DFT results

1. Pd2In3 (P-3m1), +2.4% uniaxial strain along [0001], other dimensions held: BLYP (remark: doubtful) E_strained − E_unstrained 4.104 meV per atom
2. rhombohedral SSiY2 (No. 166): WC average volume per atom 22 Å³/atom
3. monoclinic In2Li2STe3 (No. 5): r²SCAN+D3(BJ)-ATM CBM effective mass 0.26 m_e
4. hexagonal IrLu (No. 194), +2.4% strain along [0001], no Poisson relaxation: AM05 mean density of states in a window of roughly ±0.2 eV centred on EF 0.972 states/eV per atom, average electron speed at the Fermi level 3.455 10⁵ m/s, E_strained − E_unstrained 8.202 meV per atom, uniaxial tensile stress (negative in compression) 4.950 GPa
5. SrLuAgS3 (Cmcm): r2SCAN meta-GGA density ρ 5.763 g/cm3, average nearest-neighbour interatomic distance 2.605 Å, lattice parameter a 3.999 Å, b 13.23 Å, c-axis lattice parameter 10.16 Å, average distance from Ag to its 4 nearest neighbors 2.493 Å
6. monoclinic BrCl2NbO (No. 12): r2SCAN meta-GGA calculated minimum vertical band gap 2.492 eV
7. rhombohedral NiOSc2 (No. 160): WC (remark: doubtful: it includes the strain energy of another functional's geometry) formation energy from the elements -1.6 eV/atom
8. rhombohedral AlBaCu2 (No. 166), +2.25% strain along [0001], no Poisson relaxation: PET-MAD-S 1.6 (machine-learned potential) E_strained − E_unstrained 2.695 meV per atom, uniaxial tensile stress (negative in compression) 1.686 GPa